First-principles data

- rutile GeO2 (space group P42/mnm), F on O's site next to Ga on Ge's site, charge 0, atom: Ga with 5 O at 1.87 to 1.94 Å and 1 F at 2.07 Å, part of the defect: PBEsol ΔSCF on r²SCAN geometries (remark: such values missed their lab check, which had only other elements) Ga 2p BE shift referenced to the gallium-on-germanium defect with charge -1 0.72 eV
- a-In–Ga–Zn–O with cation ratio In:Ga:Zn = 3:1:1, metal atom (of those within 4 Å) whose 1s level changes most at interstitial H (charge +1): LAK ΔSCF on r²SCAN geometries (remark: not checked against measurements; a learned potential made the glass; without the cell's charged background, about 0.2 eV higher per unit of positive charge) Ga 2p binding energy minus its mean value in the defect-free film (averaged over 4 Ga sites) 0.16 eV, minimum Ga 2p core-level binding-energy shift over 4 Ga sites (relative to the Ga mean in the defect-free film) 0.02 eV, Ga 2p core-level shift (CLS) from the mean Ga 2p BE of the defect-free film, maximum across the 4 sites that are Ga 0.28 eV
- amorphous oxide of In and Ga in the atomic ratio 2:1, Ga atom (with a share of the trapped electrons; neighbours O at 1.83, 1.88 and 1.90 Å; nearest metal In at 2.95 Å; 2.68 Å from the defect) at an O vacancy holding one H (charge -1; as H on metal; the missing O was bonded to 4 In; nearest metals In at 2.1 Å, In at 2.2 Å, In at 2.3 Å, In at 2.4 Å and Ga at 2.7 Å): r²SCAN ΔSCF (remark: not checked against measurements; a learned potential made the glass; it may ionize in a larger cell; metals trap two of the electrons, and in HSE06 such forms are almost never as stable as charge +1; without the cell's charged background, about 0.2 eV higher per unit of positive charge) Ga 2p XPS binding energy shift vs. the mean over Ga atoms in the defect-free film -0.91 eV
- amorphous Ga-Zn oxide (Ga:Zn = 5:1), Ga atom (neighbours O at 1.84, 1.84, 1.87 and 1.87 Å; nearest metal Ga at 2.92 Å; 2.0 Å from the defect) at an O vacancy (charge +2; the missing O was bonded to 3 Ga; nearest metals Ga at 1.8 Å, Ga at 2.0 Å, Ga at 2.4 Å, Ga at 3.2 Å and Ga at 3.2 Å): LAK ΔSCF on r²SCAN geometries (remark: not checked against measurements; a learned potential made the glass; without the cell's charged background, about 0.2 eV higher per unit of positive charge) Ga 2p XPS binding energy shift vs. the mean over Ga atoms in the defect-free film 0.48 eV
- amorphous oxide of Ga and Zn in the atomic ratio 2:1, Ga atom (neighbours O at 1.86, 1.87, 1.89 and 2.18 Å; H at 1.72 Å; nearest metal Ga at 2.87 Å; 1.72 Å from the defect) at an O vacancy holding one H (charge -1; as H on metal; the missing O was bonded to 2 Ga and 1 Zn; nearest metals Ga at 1.8 Å, Ga at 1.9 Å, Ga at 3.1 Å, Ga at 3.1 Å and Zn at 3.3 Å): LAK ΔSCF on r²SCAN geometries (remark: not checked against measurements; a learned potential made the glass; metals trap two of the electrons; without the cell's charged background, about 0.2 eV higher per unit of positive charge) Ga 2p XPS binding energy shift vs. the mean over Ga atoms in the defect-free film 0.53 eV
- amorphous oxide of In and Ga in the atomic ratio 1:5, Ga atom (with a share of the trapped electrons; neighbours O at 1.94, 2.00, 2.01 and 2.20 Å; nearest metal Ga at 2.54 Å; 3.38 Å from the defect) at interstitial H (charge -1; as a hydroxyl; nearest metals Ga at 2.4 Å, Ga at 2.5 Å, Ga at 2.5 Å, Ga at 2.7 Å and Ga at 2.8 Å): HSE06 ΔSCF on r²SCAN geometries (remark: not checked against measurements; a learned potential made the glass; metals trap two of the electrons, and in HSE06 such forms are almost never as stable as charge +1; without the cell's charged background, about 0.2 eV higher per unit of positive charge) Ga 2p XPS binding energy shift vs. the mean over Ga atoms in the defect-free film -0.28 eV
- a-In–Ga–Zn–O with cation ratio In:Ga:Zn = 1:1:2, Ga atom (neighbours O at 1.82, 1.85 and 1.87 Å; H at 1.65 Å; nearest metal Ga at 3.00 Å; 1.65 Å from the defect) at an O vacancy holding two H (charge +2; as one H on metal and a hydroxyl; the missing O was bonded to 1 Ga and 2 Zn; nearest metals Ga at 1.9 Å, Zn at 2.0 Å, Zn at 2.5 Å, Ga at 3.3 Å and Zn at 3.4 Å): HSE06 ΔSCF on r²SCAN geometries (remark: not checked against measurements; a learned potential made the glass; without the cell's charged background, about 0.2 eV higher per unit of positive charge) Ga 2p XPS binding energy shift vs. the mean over Ga atoms in the defect-free film 0.34 eV
- a-In–Ga–Zn–O with cation ratio In:Ga:Zn = 1:3:6, Ga atom (with a share of the trapped electrons; neighbours O at 1.86, 1.90 and 1.98 Å; nearest metal Ga at 2.43 Å; 1.47 Å from the defect) at an O vacancy (charge 0; the missing O was bonded to 2 Ga and 1 Zn; nearest metals Ga at 1.5 Å, Ga at 1.6 Å, Zn at 2.4 Å, Ga at 3.3 Å and Zn at 3.5 Å): r²SCAN ΔSCF (remark: not checked against measurements; a learned potential made the glass) Ga 2p XPS binding energy shift vs. the mean over Ga atoms in the defect-free film -0.07 eV
- a-In–Ga–Zn–O with cation ratio In:Ga:Zn = 4:1:1, Ga atom (neighbours O at 1.84, 1.85, 1.85 and 1.88 Å; nearest metal In at 3.06 Å), quenched structure 7, no defects: r²SCAN ΔSCF (remark: not checked against measurements; a learned potential made the glass) Ga 2p XPS binding energy shift vs. the mean over Ga atoms in the defect-free film 0.13 eV
- zinc blende GaP, vacancy-Mg pair (VP–MgGa), charge 0, atom: Ga with 3 P at 2.38 to 2.41 Å, 2.1 Å from the defect: r²SCAN ΔSCF (remark: such values missed their lab check, which had only other elements; one k-point can split like atoms by about 0.3 eV) Ga 2p core-level shift (CLS) referenced to the ideal bulk crystal -0.11 eV, initial-state component of the gallium 2p XPS chemical shift, referenced to the defect-free host 0.13 eV, ΔE_B(Ga 2p) due to final-state effects (vs. the pristine host) -0.24 eV
- amorphous oxide of Ga and Zn in the atomic ratio 1:5, metal with a share of the trapped electrons at an O vacancy holding one H (charge -1; with two electrons trapped on metals): HSE06 ΔSCF on r²SCAN geometries (remark: not checked against measurements; a learned potential made the glass; without the cell's charged background, about 0.2 eV higher per unit of positive charge; some sites may ionize in a larger cell; most sites are probably less stable than at charge +1) Ga 2p binding energy minus its mean value in the defect-free film (averaged over 14 Ga sites) -0.59 eV, minimum Ga 2p core-level binding-energy shift over 14 Ga sites (relative to the Ga mean in the defect-free film) -0.96 eV, Ga 2p core-level shift (CLS) from the mean Ga 2p BE of the defect-free film, maximum across the 14 sites that are Ga -0.16 eV
- GaN(0001)–HfO2 interface structure, Ga atom (bonded to 4 N at 1.90 to 1.98 Å; 1.9 Å from the defect's centre; 1.6 Å into the GaN from the interface at the N face (000-1) of GaN) at an N dangling bond (backed by three Ga) (charge -1; 0.9 Å into the GaN from the interface at the N face (000-1) of GaN) in a stack: PBEsol ΔSCF on HSE06 geometries (remark: atoms' shifts narrowly missed their lab check; one small model of the interface) Ga 2p core-level shift relative to the mean binding energy inside defect-free GaN -0.63 eV, initial-state contribution to the Ga 2p core-level shift relative to the mean line position inside defect-free GaN -0.57 eV, screening contribution to the Ga 2p core-level shift, referenced to the average inside the GaN without the defect -0.06 eV
- amorphous Ga-Zn oxide (Ga:Zn = 1:1), Ga atom (neighbours O at 1.86, 1.87, 1.88, 2.09 and 2.15 Å; nearest metal Zn at 2.90 Å; 2.61 Å from the defect) at interstitial H (charge +1; as a hydroxyl; nearest metals Ga at 2.4 Å, Zn at 2.6 Å, Zn at 2.6 Å, Ga at 2.6 Å and Zn at 2.7 Å): HSE06 ΔSCF on r²SCAN geometries (remark: not checked against measurements; a learned potential made the glass; without the cell's charged background, about 0.2 eV higher per unit of positive charge) Ga 2p XPS binding energy shift vs. the mean over Ga atoms in the defect-free film 0.54 eV
- epitaxial Al0.25Ga0.75N on GaN(0001) with no misfit strain relaxation, Ga atom (bonded to 3 N at 1.95 to 2.00 Å; 1.9 Å from the defect's centre; 6.3 Å into the GaN from the interface at the Ga face (0001) of GaN) at an N vacancy (charge 0; spin moment 1 μB; 6.2 Å into the GaN from the interface at the N face (000-1) of GaN) in a stack: HSE06 ΔSCF (remark: atoms' shifts narrowly missed their lab check; one small model of the interface; the alloy is an ordered stand-in; the mean of any spin-split line; includes a move of the unpaired electrons, which photoemission may not show) Ga 2p core-level shift relative to the mean binding energy inside defect-free GaN -0.24 eV
- GaN/Si3N4 heterostructure formed on the polar surfaces of GaN, Ga atom (bonded to 3 N at 1.95 to 1.99 Å and 1 Ga at 2.84 Å; 1.9 Å from the defect's centre; 6.0 Å into the GaN from the interface at the Ga face (0001) of GaN) at an N vacancy (charge 0; spin moment 1 μB; 6.0 Å into the GaN from the interface at the N face (000-1) of GaN) in a stack: HSE06 ΔSCF (remark: atoms' shifts narrowly missed their lab check; one small model of the interface; the mean of any spin-split line) change in the same atom's Ga 2p binding energy on introducing the defect -0.28 eV
- amorphous In3GaZn2O8 with an amorphous Al2O3 overlayer, Ga atom (bonded to 4 O at 1.81 to 1.87 Å; 3.4 Å from the defect's centre; 0.2 Å into the amorphous In3GaZn2O8 from the interface) at an O vacancy with added NH (charge +3; spin moment 1 μB; 1.0 Å into the amorphous In3GaZn2O8 from the interface) in a stack: r²SCAN ΔSCF on HSE06 geometries (remark: atoms' shifts narrowly missed their lab check; one small model of the interface; the mean of any spin-split line; includes a wider rearrangement of the stack; atoms move off their sites) Ga 2p BE shift (reference: mean peak position inside the amorphous In3GaZn2O8, defect absent) 0.60 eV
- wurtzite AlN (space group P63mc), Ga on Al's site next to Hf on Al's site, charge -1, atom: Ga with 3 N at 2.02 to 2.07 Å, part of the defect: PBEsol ΔSCF on r²SCAN geometries (remark: such values missed their lab check, which had only other elements) Ga 2p BE shift referenced to the gallium-on-aluminum defect with charge 0 -1.34 eV
- β-Ga2O3, vacancy-Ca pair (VO–CaGa), charge +1, on the Ga site with 4 O at 1.84 to 1.87 Å, the O site with 3 Ga at 1.84 to 1.94 Å and the Ga site with 6 O at 1.94 to 2.07 Å, atom: Ga with 5 O at 1.83 to 2.31 Å, part of the defect: PBEsol ΔSCF on r²SCAN geometries (remark: such values missed their lab check, which had only other elements) Ga 2p core-level binding energy shift relative to the average over Ga sites in the perfect crystal 0.91 eV
- amorphous oxide of In and Ga in the atomic ratio 1:1, Ga atom (with a share of the trapped electrons; neighbours O at 1.89, 1.92 and 1.94 Å; nearest metal In at 2.60 Å; 1.66 Å from the defect) at an O vacancy with one H 2.1 Å away (charge -1; as H on metal; the missing O was bonded to 3 Ga; the metals nearest to the vacant site are Ga at 1.7 Å, In at 1.7 Å, Ga at 2.7 Å, Ga at 3.3 Å and Ga at 3.4 Å): HSE06 ΔSCF on r²SCAN geometries (remark: not checked against measurements; a learned potential made the glass; metals trap two of the electrons, and in HSE06 such forms are almost never as stable as charge +1; includes a lasting rearrangement of the glass; without the cell's charged background, about 0.2 eV higher per unit of positive charge) Ga 2p XPS binding energy shift vs. the mean over Ga atoms in the defect-free film -0.08 eV
- Al0.25Ga0.75N/Si3N4 heterostructure formed on the polar surfaces of Al0.25Ga0.75N, Ga atom (bonded to 3 N at 1.88 to 1.89 Å; 0.0 Å from the defect's centre; 1.1 Å into the Al0.25Ga0.75N from the interface at the metal face (0001) of Al0.25Ga0.75N) at a Ga dangling bond (backed by three N) (charge +1; 1.1 Å into the Al0.25Ga0.75N from the interface at the metal face (0001) of Al0.25Ga0.75N) in a stack: HSE06 ΔSCF (remark: atoms' shifts narrowly missed their lab check; one small model of the interface) Ga 2p core-level shift relative to the mean binding energy inside defect-free Al0.25Ga0.75N 1.31 eV
- cubic GaSb, H-vacancy pair (H_{i}–V_{Sb}), charge 0, atom: Ga with 1 H at 1.57 Å and 3 Sb at 2.64 to 2.66 Å, 1.6 Å from the defect: HSE06 ΔSCF on r²SCAN geometries (remark: such values missed their lab check, which had only other elements; one k-point can split like atoms by about 0.3 eV) Ga 2p core-level shift (CLS) referenced to the ideal bulk crystal -0.30 eV
- Al2O3 on GaN(0001), Ga atom (bonded to 3 N at 1.86 to 1.88 Å; 2.0 Å from the defect's centre; 4.1 Å into the GaN from the interface at the Ga face (0001) of GaN) at interstitial H (charge +1; 2.2 Å into the GaN from the interface at the Ga face (0001) of GaN) in a stack: PBEsol ΔSCF on HSE06 geometries (remark: atoms' shifts narrowly missed their lab check; one small model of the interface; the glass has partly ordered) Ga 2p core-level shift relative to the mean binding energy inside defect-free GaN 1.12 eV, initial-state contribution to the Ga 2p core-level shift relative to the mean line position inside defect-free GaN 1.24 eV, screening contribution to the Ga 2p core-level shift, referenced to the average inside the GaN without the defect -0.12 eV
- a-In–Ga–Zn–O with cation ratio In:Ga:Zn = 5:1:3, nearest metal to an H on metal at an O vacancy holding one H (charge +1): HSE06 ΔSCF on r²SCAN geometries (remark: not checked against measurements; a learned potential made the glass; without the cell's charged background, about 0.2 eV higher per unit of positive charge) Ga 2p binding energy minus its mean value in the defect-free film (averaged over 5 Ga sites) 0.43 eV, minimum Ga 2p core-level binding-energy shift over 5 Ga sites (relative to the Ga mean in the defect-free film) 0.21 eV, Ga 2p core-level shift (CLS) from the mean Ga 2p BE of the defect-free film, maximum across the 5 sites that are Ga 0.76 eV
- SiO2 on the polar faces of GaN, Ga atom (bonded to 3 N at 1.90 to 1.91 Å and 1 S at 2.25 Å; bonded to the added S; 1.5 Å into the GaN from the interface at the N face (000-1) of GaN) at an N dangling bond (backed by three Ga) with S in place of the N (charge 0; 0.4 Å into the GaN from the interface at the N face (000-1) of GaN) in a stack: HSE06 ΔSCF (remark: atoms' shifts narrowly missed their lab check; one small model of the interface) Ga 2p core-level shift relative to the mean binding energy inside defect-free GaN 0.05 eV
- Al0.25Ga0.75N/SiO2 heterostructure formed on the polar surfaces of Al0.25Ga0.75N, Ga atom (bonded to 3 N at 2.17 to 2.27 Å; 0.0 Å from the defect's centre; 0.2 Å into the Al0.25Ga0.75N from the interface at the metal face (0001) of Al0.25Ga0.75N) at a Ga dangling bond (backed by three N) (charge -1; 0.2 Å into the Al0.25Ga0.75N from the interface at the metal face (0001) of Al0.25Ga0.75N) in a stack: r²SCAN ΔSCF on HSE06 geometries (remark: atoms' shifts narrowly missed their lab check; one small model of the interface) Ga 2p core-level shift relative to the mean binding energy inside defect-free Al0.25Ga0.75N -1.77 eV
- amorphous InGaZnO4 of low density (5.53 g/cm³), Ga atom (with a share of the trapped electrons; neighbours O at 1.87, 1.90 and 1.93 Å; nearest metal In at 2.72 Å; 1.76 Å from the defect) at an O vacancy (charge 0; the missing O was bonded to 2 In and 2 Ga; nearest metals Ga at 1.8 Å, In at 1.9 Å, Ga at 2.4 Å, In at 2.6 Å and Ga at 3.4 Å): HSE06 ΔSCF on r²SCAN geometries (remark: not checked against measurements; a learned potential made the glass) Ga 2p XPS binding energy shift vs. the mean over Ga atoms in the defect-free film -0.97 eV
- amorphous In-Ga-Zn oxide (In:Ga:Zn = 1:4:1), Ga atom (neighbours O at 1.84, 1.86 and 1.94 Å; H at 1.58 Å; nearest metal Ga at 3.09 Å; 1.58 Å from the defect) at an O vacancy holding one H (charge +1; as H on metal; the missing O was bonded to 2 Ga and 1 Zn; nearest metals Ga at 1.7 Å, Ga at 2.2 Å, Zn at 2.7 Å, Ga at 2.9 Å and Ga at 3.5 Å): LAK ΔSCF on r²SCAN geometries (remark: not checked against measurements; a learned potential made the glass; without the cell's charged background, about 0.2 eV higher per unit of positive charge) Ga 2p XPS binding energy shift vs. the mean over Ga atoms in the defect-free film 0.15 eV
- Al2O3 on cation-terminated In0.5Ga0.5As(001), Ga atom (bonded to 1 O at 1.83 Å and 2 As at 2.45 to 2.47 Å; 3.2 Å from the defect's centre; 0.6 Å into the In0.5Ga0.5As from the interface) at an O vacancy (charge 0; 0.8 Å into the amorphous Al2O3 from the interface) in a stack: PBEsol ΔSCF on HSE06 geometries (remark: atoms' shifts narrowly missed their lab check; one small model of the interface; the alloy is an ordered stand-in; atoms move off their sites) Ga 2p core-level shift relative to the mean binding energy inside defect-free In0.5Ga0.5As 0.62 eV, initial-state contribution to the Ga 2p core-level shift relative to the mean line position inside defect-free In0.5Ga0.5As 0.34 eV, screening contribution to the Ga 2p core-level shift, referenced to the average inside the In0.5Ga0.5As without the defect 0.28 eV
- amorphous oxide of In and Ga in the atomic ratio 1:2, Ga atom (neighbours O at 1.85, 1.85 and 1.89 Å; H at 1.55 Å; nearest metal Ga at 3.00 Å; 1.55 Å from the defect) at interstitial H (charge -1; as H on metal; nearest metals Ga at 1.5 Å, In at 2.7 Å, Ga at 2.8 Å, Ga at 3.5 Å and Ga at 3.6 Å): r²SCAN ΔSCF (remark: not checked against measurements; a learned potential made the glass; usually not the lowest form at this charge; includes a lasting rearrangement of the glass; without the cell's charged background, about 0.2 eV higher per unit of positive charge) Ga 2p XPS binding energy shift vs. the mean over Ga atoms in the defect-free film -0.44 eV
- a-In–Ga–Zn–O with cation ratio In:Ga:Zn = 2:3:1, Ga atom (neighbours O at 1.93, 2.01, 2.05, 2.09 and 2.28 Å; H at 1.54 Å; nearest metal Ga at 3.02 Å; 1.54 Å from the defect) at interstitial H (charge -1; as H on metal; nearest metals Ga at 1.5 Å, Ga at 2.5 Å, Ga at 2.7 Å, In at 2.9 Å and In at 3.2 Å): r²SCAN ΔSCF (remark: not checked against measurements; a learned potential made the glass; usually not the lowest form at this charge; without the cell's charged background, about 0.2 eV higher per unit of positive charge) Ga 2p XPS binding energy shift vs. the mean over Ga atoms in the defect-free film -0.85 eV
- a-In–Ga–Zn–O with cation ratio In:Ga:Zn = 1:2:1, Ga atom (with a share of the trapped electrons; neighbours O at 1.90, 1.98 and 2.07 Å; nearest metal Zn at 2.58 Å; 1.57 Å from the defect) at an O vacancy holding one H (charge -1; as H on metal; the missing O was bonded to 1 In, 1 Ga and 1 Zn; nearest metals Ga at 1.6 Å, Zn at 1.7 Å, In at 2.5 Å, Zn at 3.2 Å and Ga at 3.2 Å): LAK ΔSCF on r²SCAN geometries (remark: not checked against measurements; a learned potential made the glass; metals trap two of the electrons, and in HSE06 such forms are almost never as stable as charge +1; without the cell's charged background, about 0.2 eV higher per unit of positive charge) Ga 2p XPS binding energy shift vs. the mean over Ga atoms in the defect-free film -0.51 eV
- Al2O3/Ga-terminated GaSb(001), Ga atom (bonded to 1 H at 1.74 Å, 2 O at 1.88 to 1.97 Å and 1 Sb at 2.54 Å; 0.8 Å into the GaSb from the interface) in a stack: HSE06 ΔSCF (remark: atoms' shifts narrowly missed their lab check; one small model of the interface) ΔBE(Ga 2p) vs. the GaSb interior mean 0.23 eV